DFT results

Q: What does r²SCAN on HSE06 geometries give for a Be dopant on a Si site in α-quartz silica (charge -1, spin 1/2, about C1 symmetry, nucleus: O with 1 Si at 1.61 Å and 1 Be at 1.65 Å, with the most spin)?
A: The Voronoi spin population of the atom is 0.477 electrons.

Task: estimate the r²SCAN+rVV10//rev-vdW-DF2 result for adsorbed SiCl(CH3)3 on Cu(111) (remark: the same calculation in rev-vdW-DF2 missed its lab check on binding energies).
Answer: G_ads (harmonic), 10 Pa, 200 °C 0.57 eV, G_ads (harmonic), 10 Pa, 300 °C 0.80 eV and G_ads (harmonic), 10 Pa, 400 °C 1.02 eV

Q: What does r²SCAN on r²SCAN+rVV10 geometries give for one HF molecule in a-Si:H supercell of composition H12Si108 (hydrogen atomic fraction 10%) (at one cell's lowest site, centred 2.43 Å from the nearest atom of the undisturbed glass, closest contact H to H 1.60 Å) (remark: not checked against measurements; a learned potential made the glass; for the intact gas, which may also react with the glass)?
A: The solution energy E_sol (gas-phase reference, negative = bound) is -0.27 eV.

Task: estimate the CCSD(T)//PBE0-D3(BJ) result for the gas-phase reaction MoF3(OH)2 → MoF3(OH) + OH (remark: not checked against measurements).
Answer: bond dissociation enthalpy (BDE) at 298 K 339.6 kJ mol⁻¹

Task: estimate the PBEsol + Boltzmann transport result for fcc Ir(110) with a single F adatom per supercell (125 Å² surface cell) (remark: the same calculation in r2SCAN missed its lab check).
Answer: drift-momentum loss fraction 1 − p on electron scattering (specular = 0) 0.548, direction-averaged (ρ − ρ_bulk)·d per surface of a thick film 3.81 μΩ cm nm, (ρ_film − ρ0)·t/2 for a thick film with two identical surfaces, j ∥ [1-10] 2.85 μΩ cm nm, (ρ_film − ρ0)·t/2 for a thick film with two identical surfaces, j ∥ [001] 4.77 μΩ cm nm, non-specular (diffuse) scattering cross section per defect 7.5 Å² and defect-induced increase in the resistivity-thickness product, scaled to a defect density of 1 nm⁻² 0.52 μΩ cm nm

Q: What does r²SCAN+rVV10//rev-vdW-DF2 give for the reaction Mo(NH3)(Cp)* → Mo(NH3)* + (Cp)* on Mo/N-terminated β-Mo2N(001) (remark: this method puts whole depositions too far uphill)?
A: The reaction energy with each species adsorbed separately is 0.07 eV.

Q: What does TASK give for a C dangling bond (backed by three Si) with added SH near the interface of SiO2 on the polar faces of 4H-SiC (0.9 Å into the 4H-SiC from interface 2, the C face, (000-1), of 4H-SiC against SiO2) (remark: one site in one model; one charge is only metastable; a lower structure may be missing; the same calculation in HSE06 missed its lab check)?
A: The position of the +2/+1 charge transition level relative to the valence-band maximum of 4H-SiC is -0.39 eV.

Q: What does r²SCAN+rVV10 give for the reaction O-H* + W(NtBu)2(NMe2)2 → O-W(NtBu)2(NMe2)* + HNMe2 (first ligand exchange) on hydroxylated α-Al2O3(0001) with 15.3 bridging OH/nm² (1.37 nm² cell) (remark: this method missed its lab check on barriers; a lower path may exist; other bonds change too)?
A: The activation energy of the reverse reaction starting from the adsorbed products is 0.48 eV.

Q: What does LAK on r²SCAN geometries give for a Zn atom (bonded to 4 O; 2.67 Å from the defect) at an O vacancy holding one H (charge -1; as H on metal; the missing O was bonded to 1 Ga and 2 Zn; nearest metals Ga at 1.8 Å, Zn at 2.0 Å, Zn at 2.7 Å, Ga at 3.0 Å and Ga at 3.3 Å) in amorphous InGaZnO4 cooled from the melt at 3 K/ps (remark: such values missed their lab check; a learned potential made the glass; metals trap two of the electrons, and in HSE06 such forms are almost never as stable as charge +1; includes a lasting rearrangement of the glass)?
A: The ⁶⁷Zn quadrupolar coupling constant C_Q is -19.0 MHz.

Q: What does r2SCAN give for the (100) surface of Mo in Im-3m (15.8 Å slab, cut between atomic planes 1.58 Å apart, reconstructed in a cell of 4.46 × 4.46 Å, for the outermost Mo atom) (remark: r2SCAN probably overstates the clean faces' magnetism)?
A: The Bader charge is -0.10 e and the nearest-neighbor Mo-Mo distance is 2.463 Å.

Q: What does RPBE//rev-vdW-DF2 give for the elementary step BBB* + * → B2* + B* on Ru(0001)?
A: The activation barrier relative to the adsorbed reactant is 0.83 eV.

Task: estimate the RPBE ΔSCF on r²SCAN+rVV10 geometries result for a surface Ni atom (bonded to 5 Si, and to Ga of the adsorbate; 0.1 Å below the adsorbate-free surface's top heavy atom) beside reacted GaEt3 (split into C2H5Ga (on Ni) and 2 × C2H5 (on Si)) on bare Pnma-NiSi(010) (shortest cell edge along b) (coverage 0.89 per nm²) (remark: its lab check passed, but had no case like this; the thin slab distorts; the surface is metastable, as it has a lower form; its calibration, in a metal, may not carry over; other products may be lower).
Answer: Ni 2p3/2 binding energy (referenced to the Fermi level, calibrated to one measured line) 853.22 eV

Q: What does LAK on r²SCAN geometries give for an O atom (bonded to 4 Zn; 3.45 Å from the defect) at an O vacancy holding one H (charge +1; as H on metal; the missing O was bonded to 4 Zn; nearest metals Zn at 1.7 Å, Zn at 2.0 Å, Zn at 2.4 Å, Zn at 2.6 Å and Zn at 3.4 Å) in amorphous In-Zn oxide (In:Zn = 1:3) (remark: such values missed their lab check; a learned potential made the glass; includes a lasting rearrangement of the glass)?
A: The NQCC C_Q for ¹⁷O is -1.94 MHz.

Task: estimate the r²SCAN on r²SCAN+rVV10 geometries result for silicon substituting for zinc at the 180-degree domain wall on (21-30) in wurtzite ZnO (an IDB* with a kink every 2½ cells, whose step moves those kinks, charge +2, one defect per 89 Å² of wall) (remark: not checked against measurements; uncorrected for its images' field, which can attract the wall).
Answer: activation energy of the single wall step that crosses the defect, taken in the easier direction 0.897 eV, activation energy of the single wall step that crosses the defect, taken in the harder direction 0.907 eV, overall activation energy for the domain wall to cross the defect, easier direction 0.897 eV and largest overall uphill energy for the domain wall to get past the defect, harder of the two directions 1.021 eV

Task: estimate the dielectric-dependent range-separated hybrid r²SCAN result for Sn_Mo point defect in suspended monolayer 2H-MoS2 (remark: such values missed their lab check).
Answer: E(1+/0) - E_VBM 0.68 eV, E_CBM - E(1+/0) 2.08 eV, (+1/0) charge transition level relative to the vacuum level -5.98 eV, E(0/1-) - E_VBM 1.54 eV, E_CBM - E(0/1-) 1.21 eV and (0/-1) charge transition level relative to the vacuum level -5.12 eV

Q: What does ωB97M(2)//PBE0-D3(BJ) give for the gas-phase reaction CaEt2 → CaEt + Et (remark: not checked against measurements)?
A: The bond dissociation enthalpy (BDE) at 298 K is 171.9 kJ mol⁻¹.